Computed values

| crystal | case | functional | remark | C 1s core-level shift relative to C bonded to 3 H and Ga in gas-phase GaMe3, with the work function of the adsorbate-free surface added [eV] |
|---|---|---|---|---|
| O/TiN(111) (1 ML in bulk-continuation N sites, 1/3 of the O present as OH) | C atom (bonded to 3 H and Ga; one of 3 alike) of intact adsorbed GaMe3, adsorbate coverage of 1.08 per nm² | PBEsol ΔSCF on r2SCAN+rVV10 geometries | not checked against measurements; an idealized termination; the hole is probably overscreened in this small cell | -2.03 |